Simulation summary

| formula | case | theory | remark | total number of ruptured back bonds in the cell |
|---|---|---|---|---|
| initially clean rutile TiO2(110) with 2.6 adsorbed HCl molecules per nm² | lateral cell area of 1.15 nm² | r2SCAN+rVV10 | sensitive to the slab's thickness | 0.0 |
| initially bare Al(110), after adsorbing 2.2 I per nm² | 0.90 nm² cell | r2SCAN+rVV10 | - | 0.0 |
| Si(110), with one H on each top Si atom, after adsorbing 0.8 HCl per nm² | 1.25 nm² cell | r2SCAN+rVV10 | a rebuilt layer, which a real surface needn't reach | 1 |
| initially bare Si0.5Ge0.5(100), with buckled dimers (p(2×2)), after adsorbing 9.8 F per nm² | lateral cell area of 1.23 nm² | r2SCAN+rVV10 | a rebuilt layer, which a real surface needn't reach; one random arrangement of the alloy | 12 |
| initially bare Cu(110), after adsorbing 2.8 S per nm² | 0.72 nm² cell | r2SCAN+rVV10 | - | 0.0 |